First-principles data

Crystal; Space group; Theory; Result
Ti3S4F; P63/mmc; r2SCAN+rVV10; "density 3.36 g/cm³; energy above competing phases 253 meV/atom; cohesive energy 5.24 eV/atom; states at Fermi level 0.53 per eV per atom"
Sc4As2S3; P-1; r2SCAN+rVV10; "density 3.74 g/cm³; energy above competing phases 27 meV/atom; cohesive energy 5.50 eV/atom; states at Fermi level 0.04 per eV per atom"
C2Mn2Ti2V; I4/mmm, tetragonal; DFT-r2SCAN; "density 5.61 g/cm³; energy above competing phases 2 meV/atom; cohesive energy 5.73 eV/atom; states at Fermi level 0.29 per eV per atom"
AlSb2Zr2; P1, triclinic; r2SCAN+rVV10; "density 6.95 g/cm³; energy above competing phases 42 meV/atom; cohesive energy 4.94 eV/atom; states at Fermi level 0.42 per eV per atom"
Sb2Sn2Zn; C2, monoclinic; r2SCAN+rVV10; "density 5.71 g/cm³; energy above competing phases 3 meV/atom; cohesive energy 2.90 eV/atom; states at Fermi level 0.00 per eV per atom"
Y4MgFe; F-43m; DFT-r2SCAN; "density 4.36 g/cm³; energy above competing phases 84 meV/atom; cohesive energy 3.77 eV/atom; states at Fermi level 1.07 per eV per atom"
CuO12P3Ti2; Cc, monoclinic; r2SCAN+U; "density 3.25 g/cm³; energy above competing phases 8 meV/atom"
Fe3Pd2Pt; Cmmm, orthorhombic; DFT-r2SCAN; "density 11.57 g/cm³; energy above competing phases 9 meV/atom; cohesive energy 4.84 eV/atom; states at Fermi level 0.60 per eV per atom"